Computed values

Task: estimate the r2SCAN result for an O atom (bonded to 2 In and 2 Zn; 3.67 Å from the defect) (the lower in coupling of 2 such) at interstitial H (charge +1; as a hydroxyl; nearest metals Zn at 2.5 Å, Zn at 2.5 Å, In at 2.8 Å, In at 2.8 Å and Ga at 2.9 Å) in low-density amorphous InGaZnO4 (5.24 g/cm³) (remark: such values missed their lab check; a learned potential made the glass; includes a lasting rearrangement of the glass).
Answer: C_Q (e²qQ/h) of ¹⁷O 0.99 MHz and EFG asymmetry parameter η 0.41